First-principles data

According to rev-vdW-DF2//r2SCAN+rVV10, O2(ads) on a-SiO2, Si-CH3 site density 4.1 /nm² (coverage 0.69 per nm², reacted: CH3O2 (with CH3 from the surface, on Si)) (remark: not checked against measurements; one small patch, and a learned potential made the glass; other products may be lower) has a reactive adsorption energy from the gas (negative if exothermic) of -1.70 eV. According to ωB97M-V//r2SCAN+rVV10, β-phase Si3N4(0001) with 6.0 NH2 and 6.0 NH per square nanometre and SiCl2 adsorbed on it (coverage 0.67 per nm², reacted: SiNH2Cl2 (with NH2 from the surface, on Si)) (remark: not checked against measurements; other products may be lower) has a reactive adsorption energy from the gas (negative if exothermic) of -1.72 eV. According to vdW-DF2, AsCl3 adsorbed on bare Cu(111) (coverage 1.14 per nm², reacted: split into As (on Cu) and 3 × Cl (on Cu), 3 As-Cl bonds opened) (remark: the same calculation in r2SCAN+rVV10 missed its lab check; other products may be lower) has a reactive adsorption energy from the gas (negative if exothermic) of -2.42 eV. At the r2SCAN+rVV10 level, acetic acid adsorbed on hydroxylated monoclinic HfO2(-111), with 2.3 terminal OH, 2.3 bridging OH and 2.3 H2O per nm² (coverage 0.76 per nm², reacted: split into C2H3O2 (on Hf) and H (on O), 1 O-H bond opened) (remark: not checked against measurements; other products may be lower) shows a reactive adsorption energy from the gas (negative if exothermic) of -1.80 eV.